Calculated properties

AgGaTe2 (silver gallium telluride) (R3m, No. 160), (11-20) facet, slab thickness = 8.9 Å; PBEsol; surface energy γ: 0.17 J/m^2
Cu5Pd6Ta(010) surface (Cmmm, No. 65), slab thickness = 5.9 Å; PET-OMAD-S (machine-learned potential); surface energy γ: 1.68 J/m^2
AgAuCaSr(110) surface (F-43m, No. 216), slab thickness = 10.5 Å; r2SCAN; surface energy γ: 0.56 J/m^2
Sc3Rh2PdGa3 (P-62m), (10-10) surface, 12.4 Å film; vdW-DF2 (remark: doubtful: it includes the strain energy of another functional's geometry); surface energy γ: 1.25 J/m^2